Compound & Space group & Functional & Result \\
\hline
Rb$_7$Ti$_8$O$_{20}$ & P2$_1$/m & r2SCAN & theoretical density 3.58 g/cm^3; energy relative to competing phases 51 meV per atom; energy of cohesion 5.70 eV per atom \\
SrPd$_2$Sn & P6$_3$/mmc & r2SCAN & cell volume per atom 23.9 Å³ per atom \\
Y4N2Te3 & C2/m & r2SCAN & net spin moment 0.00 Bohr magnetons per atom \\
Cd$_7$GaP$_{16}$ & P1 & r²SCANh & cell volume per atom 23.0 Å³ per atom \\